Computed values

| crystal | space group | system | functional | remark | result |
|---|---|---|---|---|---|
| Cu<sub>3</sub>AgRu<sub>2</sub> | Amm2, No. 38 | - | PBEsol | without LO-TO splitting | top optical phonon 238 cm-1 |
| V3Au2 | I4/mmm | (110) surface, 6.5 Å film | r²SCAN+SOC | - | density of states within about 0.2 eV of the Fermi level 0.726 states/eV per atom |
| Y<sub>4</sub>Sb<sub>2</sub>PBi | P4/mmm, No. 123 | - | HSE06 | doubtful: it includes the strain energy of another functional's geometry | energy of mixing from Y4Sb3Bi and Y4P3Bi in the Pm-3m structure 48.62 meV/atom |
| InScN<sub>2</sub> | Pmc2<sub>1</sub>, No. 26 | Sn substitutional on Sc, on 1 of 8 sublattice sites | r²SCAN+D3(BJ) | - | substitution energy 4.58 eV |
| AlCoGe(100) slab | P4/nmm, No. 129 | film thickness 9.7 Å | optB86b-vdW | doubtful: the differences between the cells may be largely numerical noise or rounding | work function 4.89 eV |
| Pb2SnBr6 | R-3m | neutral Pb-on-Br antisite (site 2 of 3), 36-atom cell | SCAN+rVV10 | - | net spin moment of the cell 2.998 μB; largest spin moment on one atom 0.616 μB |
| AuV<sub>4</sub>C<sub>2</sub>S | P-6m2, No. 187 | Fe substitutional on vanadium (site 2 of 2), on 1 of 16 sublattice sites | optPBE-vdW | doubtful: it includes the strain energy of another functional's geometry | substitution energy 1.41 eV |
| Au<sub>2</sub>Ir<sub>2</sub>RhRu<sub>3</sub>Mg<sub>8</sub> | Pm, No. 6 | - | r2SCAN | - | energy of mixing from Mg4Rh2IrAu and Mg4Ru2IrAu in the R-3m structure -0.608 meV/atom |
| Au<sub>2</sub>NiLa | Cmcm, No. 63 | - | vdW-DF3-opt2 | - | density of states within about 0.2 eV of the Fermi level 0.524 states/eV per atom |
| Zn<sub>3</sub>Cd<sub>5</sub>S<sub>3</sub>Se<sub>5</sub> | P3m1, No. 156 | P substitutional on S (site 1 of 3), on 1 of 9 sublattice sites | r2SCAN | - | lattice constant a 4.099 Å; lattice constant c 27.63 Å; mean distance from the doped site to its 4 nearest neighbours 2.398 Å; change in volume per atom -0.211 % |
| InFe<sub>4</sub>Ti | F-43m, No. 216 | neutral Fe-on-Ti antisite defect, supercell size: 24 atoms | PBEsol | doubtful | density of states within about 0.4 eV of the Fermi level 0.816 states/eV per atom; spin polarisation near the Fermi level 0.86 %; net spin moment of the cell 28.88 μB; largest spin moment on one atom 2.734 μB |
| Rh<sub>3</sub>Cr | Pm-3m, No. 221 | - | r²SCAN+SOC | - | density of states within about 0.4 eV of the Fermi level 1.039 states/eV per atom; largest spin moment on one atom 2.921 μB; largest orbital moment on one atom, in size 0.041 μB |
| NiIrBaAs<sub>2</sub>(100) slab | I-4m2, No. 119 | film thickness 6.0 Å | r2SCAN | - | mean distance to the nearest neighbour 2.540 Å; distance between the film's outermost nuclei 4.580 Å; shortest distance between two atoms 2.291 Å |
| LaY3As4 | Cmmm | neutral Y-on-La antisite, 32-atom cell, from the pure elements | LDA | doubtful: it includes the strain energy of another functional's geometry | defect formation energy 0.07 eV |
| TaW3S7Te | P1 | Cl substituting for S (site 3 of 7), 1 in 14 | rVV10 | - | density of states within about 0.4 eV of the Fermi level 0.238 states/eV per atom |
| NpO2F2 | R-3m | - | HISS | - | largest spin moment on one atom 0.822 μB |
| Ni<sub>5</sub>Pd<sub>2</sub>CoFe | Cm, No. 8 | - | PBEsol | - | calculated band gap 0.00 eV |
| Al<sub>3</sub>CuMg<sub>3</sub>Ge<sub>2</sub> | P31m, No. 157 | Bi substitutional on Ge, on 1 of 6 sublattice sites | LDA | - | density of states within about 0.4 eV of the Fermi level 0.284 states/eV per atom |
| CoCl<sub>3</sub> | R-3, No. 148 | - | rev-vdW-DF2 | - | energy of formation -0.82 eV/atom |
| Pb<sub>3</sub>InPd<sub>2</sub> | Fmm2, No. 42 | - | PBEsol | - | longitudinal speed of sound in a polycrystal 3.151 km/s; transverse speed of sound in a polycrystal 1.517 km/s; elastic Debye temperature 180.9 K |
| La3GeS2 | P-3m1 | (11-20) surface, 6.4 Å film | PBEsol | - | density of states within about 0.2 eV of the Fermi level 0.923 states/eV per atom |
| In<sub>8</sub>AuPd<sub>6</sub> | R-3, No. 148 | neutral vacant Pd site, 30-atom simulation cell, with respect to the elemental phases | HSE06 | doubtful: it includes the strain energy of another functional's geometry | defect formation energy 1.70 eV |
| Co<sub>21</sub>Mn<sub>2</sub>B<sub>6</sub> | Fm-3m, No. 225 | - | HISS | - | density of states within about 0.4 eV of the Fermi level 0.203 states/eV per atom; spin polarisation near the Fermi level -12.46 %; largest spin moment on one atom 4.019 μB |
| Ga<sub>3</sub>AlAu<sub>2</sub>Rh<sub>4</sub>Mn<sub>2</sub>Ti<sub>4</sub> | Fmm2, No. 42 | - | r2SCAN | - | mean distance from Al to its 13 nearest neighbours 2.768 Å |